r²SCAN run on 2H-MoS2 [P63/mmc], C on S's site next to a vacancy of S, 2H polytype, at the measured lattice, charge -1, Cs but nearly C3v symmetry, local vibrational mode: the 3rd highest of 3 finished: Δω_harm (¹²C→¹³C at defect C) = -14.6 cm⁻¹
r²SCAN run on gallium monoarsenide, H_i-B_Ga associate, charge -1, C3v symmetry, local vibrational mode: the 2nd highest of 4, a bend or wag of H across its bond to B, 2-fold degenerate finished: harmonic frequency shift on replacing the defect's hydrogen with deuterium = -280.9 cm⁻¹, ratio of harmonic wavenumbers before and after replacing the H atom in the defect with deuterium = 1.394
r²SCAN run on germanium, F_i-C_Ge associate, at the measured lattice, charge +1, Cs symmetry, local vibrational mode: the 4th highest of 4 finished: Δω_harm (¹²C→¹³C at defect C) = -18.0 cm⁻¹
r²SCAN run on gallium mononitride, V_Ga-B_Ga associate, charge -1, C1 symmetry, local vibrational mode: the highest of 6 found about its light atoms finished: harmonic vibrational frequency shift on substituting ¹⁰B for the defect's ¹¹B = 21.1 cm⁻¹, ν_harm(¹⁵N) − ν_harm(¹⁴N) for substitution of one N at a distance of 1.59 Å from the defect B = -4.6 cm⁻¹
r²SCAN run on aluminium arsenide, H_i-Be_Al associate, charge 0, C3v symmetry, local vibrational mode: the 2nd highest of 5, 2-fold degenerate finished: harmonic frequency shift on replacing the defect's hydrogen with deuterium = -3.8 cm⁻¹, ratio of harmonic wavenumbers before and after replacing the H atom in the defect with deuterium = 1.007
r²SCAN run on gallium monophosphide, Si_Ga-O_P associate, charge 0, Cs symmetry, local vibrational mode: the highest of 6, shared by the defect's Si and O finished: harmonic ¹⁶O → ¹⁸O isotope shift for the defect O atom = -33.1 cm⁻¹, ²⁸Si→³⁰Si isotope shift of the harmonic frequency for the defect's Si atom = -9.9 cm⁻¹
r²SCAN run on cubic Y2O3 [Ia-3], N on O's site next to a vacancy of Y, charge +2, C1 symmetry, local vibrational mode: the highest of 3 (remark: its lab check passed, but had no case like this) finished: harmonic wavenumber shift Δν for ¹⁵N-for-¹⁴N substitution at the defect's nitrogen atom = -22.6 cm⁻¹
r²SCAN run on monoclinic hafnium(IV) oxide, S_O-Ca_Hf associate, charge +4, at a 3-fold site of O, C1 symmetry, local vibrational mode: the 2nd highest of 3 (remark: its lab check passed, but had no case like this; the structure may be metastable in r2SCAN) finished: vibrational isotope shift Δν in the harmonic approximation with the defect's S changed from ³²S to ³⁴S = -6.0 cm⁻¹